Computed values

ZnCuHfMg(110) slab [#216], 4.5 Å slab; r2SCAN+SOC; N(E) within ~0.2 eV of EF 0.571 states/eV per atom
Fe2NbBa3O9 [#164], manganese atom occupying an iron lattice site (MnFe), site fraction 1/4; HSE06 hybrid DFT; N(E) within ~0.4 eV of EF 0.053 states/eV per atom; electron spin polarization in an energy window around EF 99.99 %; total spin moment per cell 17 Bohr magnetons; maximum spin magnetic moment on a single atom 4.136 Bohr magnetons
Ti2CrZn [P4/mmm], (110) surface, 10.8 Å film; DFT-LDA (remark: doubtful: it includes the strain energy of another functional's geometry); specific surface energy 2.3 J/m²
Pd7Te [#225], neutral palladium vacancy defect (VPd) (next to 12 Pd), calculated in a cell of 32 atoms; r2SCAN meta-GGA; N(E) within ~0.4 eV of EF 1.183 states/eV per atom
Cd3Zn3SSe5 [P3m1]; HSE06 hybrid DFT; calculated largest gap near EF 1.671 eV; calculated energy gap between occupied and unoccupied states 1.671 eV
Hf2CoAu [P21/m]; DFT (PBEsol); bulk elastic modulus 158 GPa
pentamolybdenum trisilicide [#15], copper atom occupying a silicon lattice site (CuSi) (next to 8 Mo and 2 Si), site fraction 1/12; vdW-DF3-opt2 (remark: doubtful: it includes the strain energy of another functional's geometry); substitution energy 1.0 eV
CsTiSe2 [C2/c]; r2SCAN meta-GGA; Debye temperature from elastic wave velocities 135.2 K
Cs2TeCl4I2 [#139], neutral tellurium vacancy defect (VTe), calculated in a cell of 36 atoms; r2SCAN meta-GGA (remark: doubtful); calculated largest gap near EF 0.974 eV
pyrochlore yttrium iridate, fluorine atom occupying an oxygen lattice site (FO) (next to 2 Ir), site fraction 1/28; r2SCAN meta-GGA; N(E) within ~0.4 eV of EF 0.406 states/eV per atom
RhLiS2(10-10) slab [#164], 12.4 Å slab; SCAN; VBM depth below vacuum 5.6 eV
Zn4YCa(100) slab [#71], 4.4 Å slab; r2SCAN+SOC; work function Φ 3.5 eV